We ran r²SCAN ΔSCF on r²SCAN+rVV10 geometries on a C atom (in C2H6N; bonded to 3 H and N, and to 2 Ti of the surface) of reacted SiMe2(NMe2)2 (split into C4H10NSi (on Ti), 2 × H (on Ti) and C2H6N (on Ti)) on bare Ti(0001) slab (coverage 0.84 per nm²) (remark: not checked against measurements; other products may be lower) and found that its core-level C 1s binding-energy shift (relative to C bonded to 3 H and N in gaseous SiMe2(NMe2)2, after adding the adsorbate-free surface's work function) is -0.50 eV, its initial-state part of the C 1s shift (relative to C bonded to 3 H and N in gaseous SiMe2(NMe2)2, after adding the adsorbate-free surface's work function) is 2.74 eV and its final-state (screening) part of the C 1s shift (relative to C bonded to 3 H and N in gaseous SiMe2(NMe2)2, after adding the adsorbate-free surface's work function) is -3.24 eV.